Computed values

Formula; Symmetry; System; Theory; Remark; Result
Rb4H2O2BrCl; Pm, monoclinic; -; DFT (PBEsol); -; formation energy per atom -1.57 eV/atom
AlTlZnSe3Te; P1, triclinic; -; r2SCAN meta-GGA; -; softest optical mode frequency at q = 0 (negative if unstable) 56.26 cm^-1
HgZnSi2P4; I-4; -; r2SCAN meta-GGA; doubtful; effective mass of electrons 0.31 m0
AuPtScMg; F-43m, cubic; -; HSE06 hybrid DFT; -; softest optical mode frequency at q = 0 (negative if unstable) 63.30 cm^-1
TaCa2N3; C2/c, monoclinic; -; r2SCAN+D3(BJ)-ATM; -; "softest optical mode frequency at q = 0 (negative if unstable) 104.2 cm^-1; ⟨ε_∞⟩ 5.768; long-wavelength index of refraction (isotropic average) 2.402"
Hf4TiS6Se4; P3m1; -0.5% uniaxial strain along [1-100]; rVV10; without LO-TO splitting; highest phonon wavenumber at q = 0 (without LO–TO splitting) 317 cm^-1
elpasolite LuNaCs2F6; -; -; HSE06 hybrid DFT; -; V/N 18.7 Å³ per atom
ScMgNO; Pmma, orthorhombic; -; HSE06 hybrid DFT; -; "computed smallest direct gap 3.355 eV; hole effective mass (harmonic mean over directions) 0.557 m0; modulus of rigidity (Hill average) 68.55 GPa; Hill-averaged Young's modulus 178.2 GPa; ν (Hill average) 0.300; speed of sound (longitudinal, polycrystalline) 8.463 km/s"